{"formula": "clean copper (111) surface", "case": "inhibitor layer of pentanenitrile (bound by BuCN → C5H8N* + ½ H2), 1.48 nm² supercell, coverage of 0.7 molecules/nm²", "xc": "r2SCAN+rVV10", "remark": "this layer may not form", "mean length of the N-Cu bonds to the surface [Å]": 2.03, "mean Bader charge of a molecule's largest adsorbed fragment [e]": -0.57, "change in the cell's dipole moment from the uninhibited surface (positive if its positive end points outward) [e Å]": 0.37}